Compound, Space group, Theory, Mixing energy relative to ScIn2N3 and ScAl2N3 in the Cc structure [meV per atom]
In3AlSc2N6, P1, DFT-PBE, 21.95